DFT results

Within r²SCAN, Co1 Hf1 Sn1 in P-62m is found to have a formation energy of -0.4 eV/atom.
The (20-21) surface of Pt2TlSb in P-6m2 was studied in r²SCAN+rVV10, where its surface energy equals 1.2 J/m2.
Within HSE06, Cs2 O4 Zn3 in C2/c is found to have a calculated least direct gap of 3.46 eV.
Within r²SCAN, Ag4O(SeO4) in I-4 is found to have a volume of 16 Å³/atom.
Within PBEsol, Si: the Si(001) surface with 2 F and 2 O added, structure 093bf7 is found to have an energy from the start of 0.20 eV.
The (011) surface of SnCl4 in P21/c was studied in r²SCAN+rVV10, where its surface energy equals 0.2 J/m2.
Within r²SCAN+rVV10, the (001) surface of PbSnTe2 in P4/nmm is found to have a surface energy of 0.3 J/m2.
Pd5SnS in P4/mmm was studied in PBEsol, where its volume equals 16 Å³/atom.
a Cs1 S4 Ti2(10-11) slab in R-3m was studied in PBE, where its surface energy equals 0.2 J/m2.
SrAl2O4 in P21 was studied in r²SCAN, where its magnetic moment equals 0.0 μB/atom.
half-Heusler HfCoSb was studied in r²SCAN+rVV10, where its volume equals 18 Å³/atom.
Within r²SCAN+rVV10, Ta3O4F7 in C2/m is found to have a magnetic moment of 0.0 μB/atom.
Within LDA (rigid bands), F|Si2Ge2|H at −2.6% strain with 15×10¹² electrons per cm² is found to have a Stark shift of the gap of -112 meV.
Tl in Cu at 425 °C and +0.7 GPa was studied in LDA (remark: positive pressure is hydrostatic tension), where its solute-vacancy binding energy equals 0.473 eV, its exchange barrier equals 0.315 eV, its activation energy of the solute's diffusion equals 1.70 eV and its log10 of the solute's D in cm²/s equals -14.33.
a N1 O4 Y1(0 1 0) slab in Pcca was studied in band alignment in G0W0 (on r²SCAN's bands), where its ionisation energy by G0W0 equals 9.56 eV and its electron affinity by G0W0 at the most stable face equals 3.78 eV.
Within r²SCAN, Lu1 Ni1 Si3 in I4mm is found to have a magnetic moment of 0.0 μB/atom.
H at an interstitial site in As4 Mg1 Sc2 Zr1 in R3m was studied in r²SCAN, where its binding energy of one added H atom equals -0.49 eV, its volume that one added H atom takes up equals 2.0 Å³ and its change of the cell's net moment with one H atom added equals 0.00 μB.
Within HSE06, Be1 Si1 Sr1 in P6_3/mmc is found to have a calculated band gap of 0.0 eV.
Cu: the Cu(111) surface with 1 F and 2 S added, structure 3fd998 was studied in PBEsol, where its energy from the start equals 0.52 eV.
a Ba1 P2 Ru2(0 0 1) slab in I4/mmm (alternative termination) was studied in r²SCAN, where its surface energy equals 1.0 J/m2.
Within r²SCAN, Ni1 Pd2 Tl3 Y3 in P-62m is found to have a formation energy of -0.6 eV/atom.
Au2 Sb1 in P-3m1 was studied in r²SCAN, where its density equals 12.95 g/cm³, its energy above competing phases equals 47 meV/atom, its cohesive energy equals 3.11 eV/atom and its states at Fermi level equals 0.39 per eV per atom.
Cl6 Na2 Pd1 in P-31m was studied in vdW-DF-cx, where its volume equals 27 Å³/atom.
Within HSE06, Si1 Te6 Zn4 in C222 is found to have a calculated band gap of 2.0 eV.